Simulation summary

At the r²SCAN level, GaIrRhMg [F-43m, no. 216] shows a real part of the dielectric constant at a wavelength of 633 nm of -1.3 and an imaginary relative permittivity (2nk) at 633 nm of 16.

At the r²SCAN level, Sn7Pt2Ba3 [Cmmm, no. 65] shows a real part of the dielectric constant at a wavelength of 633 nm of -4.9 and an imaginary relative permittivity (2nk) at 633 nm of 17.

At the r²SCAN level, Al2NbTi [I-4m2, no. 119] shows a real part of the dielectric constant at a wavelength of 633 nm of 4.3 and an imaginary relative permittivity (2nk) at 633 nm of 19.

According to r²SCAN, Rh6NiFe [P4/mmm, no. 123] has a real part of the dielectric constant at a wavelength of 633 nm of -25 and an imaginary relative permittivity (2nk) at 633 nm of 36.

At the r²SCAN level, Ni2HfSn [P63/mmc] shows a real part of the dielectric constant at a wavelength of 633 nm of 6.9 and an imaginary relative permittivity (2nk) at 633 nm of 15.

At the r²SCAN level, Sc3Cu2Zn3 [P-62m] shows a real part of the dielectric constant at a wavelength of 633 nm of -5.9 and an imaginary relative permittivity (2nk) at 633 nm of 15.

At the r²SCAN level, Zn6AgMg2 [C2/m, no. 12] shows a real part of the dielectric constant at a wavelength of 633 nm of -15 and an imaginary relative permittivity (2nk) at 633 nm of 30.

According to r²SCAN+rVV10, Th2Ga2Te [R-3m] has a real part of the dielectric constant at a wavelength of 633 nm of 1.6 and an imaginary relative permittivity (2nk) at 633 nm of 15.

According to r²SCAN, Mg4Pt5In [P4/mmm] has a real part of the dielectric constant at a wavelength of 633 nm of -7.7 and an imaginary relative permittivity (2nk) at 633 nm of 15.

At the r²SCAN level, InLa2 [Cmcm, no. 63] shows a real part of the dielectric constant at a wavelength of 633 nm of -8.2 and an imaginary relative permittivity (2nk) at 633 nm of 26.

According to r²SCAN, SrPt2AlGe [P4/nmm] has a real part of the dielectric constant at a wavelength of 633 nm of -9.4 and an imaginary relative permittivity (2nk) at 633 nm of 8.9.

At the r²SCAN level, Sc2MgZn [P4/mmm] shows a real part of the dielectric constant at a wavelength of 633 nm of -5.9 and an imaginary relative permittivity (2nk) at 633 nm of 15.

According to r²SCAN, Cu3PdLa2 [Pmm2, no. 25] has a real part of the dielectric constant at a wavelength of 633 nm of -4.1 and an imaginary relative permittivity (2nk) at 633 nm of 8.6.

According to r²SCAN, BiZr2Sc [Cmcm, no. 63] has a real part of the dielectric constant at a wavelength of 633 nm of 4.0 and an imaginary relative permittivity (2nk) at 633 nm of 16.

According to r²SCAN, W4V5Nb2 [P-1, no. 2] has a real part of the dielectric constant at a wavelength of 633 nm of -1.3 and an imaginary relative permittivity (2nk) at 633 nm of 25.

At the r²SCAN level, YbMnGe [Pnma] shows a real part of the dielectric constant at a wavelength of 633 nm of 9.5 and an imaginary relative permittivity (2nk) at 633 nm of 20.